At the DFT-r2SCAN level, an O vacancy with added F near the interface of Al2O3 on GaN(0001) (0.8 Å into the amorphous Al2O3 from interface 1, the Ga face, (0001), of GaN against Al2O3) (remark: one site in one model; not checked against measurements) shows a binding energy (positive if bound) relative to interstitial F 5.2 Å into the amorphous Al2O3 (Fermi level at the CBM of GaN) of 0.37 eV.